1. InGaZnO$_{4}$ (amorphous, low density, 4.75 g/cm³), O atom (bonded to 2 In, 1 Ga and 1 Zn at 1.81 to 2.41 Å), defect-free, quenched sample 8: r2SCAN with semicore states (remark: such values missed their lab check; a learned potential made the glass) C_Q(¹⁷O) -3.39 MHz